With r2SCAN+rVV10, we obtain for tetragonal Tl4As (No. 125) a states at Fermi level with spin-orbit coupling of 0.38 per eV per atom.
Calculations on InGa2SnS6 (C2/c) with r²SCAN yield a states at Fermi level with spin-orbit coupling of 0.22 per eV per atom.
With r²SCAN, we obtain for ScHfNi2 (Amm2) a states at Fermi level with spin-orbit coupling of 0.58 per eV per atom and a cohesive energy with spin-orbit coupling of 5.26 eV/atom.
With r²SCAN, we obtain for tetragonal LaPdAgSn2 (No. 129) a states at Fermi level with spin-orbit coupling of 0.36 per eV per atom.
Calculations on monoclinic La3Au3Zn8 (No. 12) with r²SCAN yield a states at Fermi level with spin-orbit coupling of 0.47 per eV per atom.
With r²SCAN, we obtain for Sr2Pt4Al3 (Cmce) a states at Fermi level with spin-orbit coupling of 0.40 per eV per atom.
Calculations on LuOsPO (P4/nmm) with r²SCAN yield a states at Fermi level with spin-orbit coupling of 0.20 per eV per atom and a cohesive energy with spin-orbit coupling of 6.53 eV/atom.
With r²SCAN, we obtain for trigonal TiNbSnC (No. 164) a states at Fermi level with spin-orbit coupling of 0.45 per eV per atom.
Calculations on rhombohedral FrYbTe2 (No. 166) with r2SCAN+rVV10 yield a states at Fermi level with spin-orbit coupling of 1.17 per eV per atom.
With r²SCAN, we obtain for PdCu6Au12 (R-3) a states at Fermi level with spin-orbit coupling of 0.29 per eV per atom.
Calculations on hexagonal MgTaB4 (No. 191) with r²SCAN yield a states at Fermi level with spin-orbit coupling of 0.29 per eV per atom and a cohesive energy with spin-orbit coupling of 6.17 eV/atom.
Calculations on La2RuOsP2O2 (P-4m2) with r²SCAN yield a states at Fermi level with spin-orbit coupling of 0.21 per eV per atom and a cohesive energy with spin-orbit coupling of 6.43 eV/atom.
Calculations on Sc2Rh5Te (Pbam) with r²SCAN yield a states at Fermi level with spin-orbit coupling of 0.46 per eV per atom.
Calculations on orthorhombic Ca8Rh3Pt2 (No. 65) with r²SCAN yield a states at Fermi level with spin-orbit coupling of 0.61 per eV per atom and a cohesive energy with spin-orbit coupling of 3.77 eV/atom.
Calculations on B2 HfPt with r²SCAN yield a states at Fermi level with spin-orbit coupling of 0.70 per eV per atom and a cohesive energy with spin-orbit coupling of 6.58 eV/atom.
Calculations on tetragonal Ti2MnPt3 (No. 123) with r²SCAN yield a states at Fermi level with spin-orbit coupling of 0.42 per eV per atom and a cohesive energy with spin-orbit coupling of 5.56 eV/atom.
With r2SCAN+rVV10, we obtain for monoclinic Y6BTe5 (No. 12) a states at Fermi level with spin-orbit coupling of 0.49 per eV per atom.
Calculations on orthorhombic Ca2IrSi (No. 38) with r²SCAN yield a states at Fermi level with spin-orbit coupling of 0.44 per eV per atom and a cohesive energy with spin-orbit coupling of 4.43 eV/atom.
Calculations on VWMo2 (Fm-3m) with r²SCAN yield a states at Fermi level with spin-orbit coupling of 0.49 per eV per atom.
Calculations on tetragonal MnAu5Al (No. 123) with r²SCAN yield a states at Fermi level with spin-orbit coupling of 0.32 per eV per atom.
With r²SCAN, we obtain for monoclinic Hf2GaAl6 (No. 12) a states at Fermi level with spin-orbit coupling of 0.29 per eV per atom.
Calculations on tetragonal Sr2Pt4ZnIn3 (No. 115) with r²SCAN yield a states at Fermi level with spin-orbit coupling of 0.43 per eV per atom.
Calculations on NiAu14In (Amm2) with r²SCAN yield a states at Fermi level with spin-orbit coupling of 0.33 per eV per atom.
Calculations on tetragonal Sr2Ir3PtGe4 (No. 115) with r²SCAN yield a states at Fermi level with spin-orbit coupling of 0.49 per eV per atom.
With r²SCAN, we obtain for SrCa3Pt (Cmmm) a states at Fermi level with spin-orbit coupling of 0.69 per eV per atom.
Calculations on orthorhombic WCo3 (No. 59) with r²SCAN yield a states at Fermi level with spin-orbit coupling of 0.68 per eV per atom and a cohesive energy with spin-orbit coupling of 5.26 eV/atom.
With r²SCAN, we obtain for tetragonal Zr12InSn3 (No. 123) a states at Fermi level with spin-orbit coupling of 0.80 per eV per atom.
Calculations on Eu2Pt2O7 pyrochlore with r²SCAN yield a states at Fermi level with spin-orbit coupling of 0.50 per eV per atom.
With r2SCAN+rVV10, we obtain for monoclinic BaSbP (No. 11) a states at Fermi level with spin-orbit coupling of 0.30 per eV per atom.
With r²SCAN, we obtain for Zr2IrPtCu2Al2 (P-4m2) a states at Fermi level with spin-orbit coupling of 0.55 per eV per atom and a cohesive energy with spin-orbit coupling of 5.45 eV/atom.
With r²SCAN, we obtain for PtCd2Ga (P63/mmc) a states at Fermi level with spin-orbit coupling of 0.19 per eV per atom.
Calculations on tetragonal Zr10AlSnSb4 (No. 97) with r²SCAN yield a states at Fermi level with spin-orbit coupling of 0.59 per eV per atom.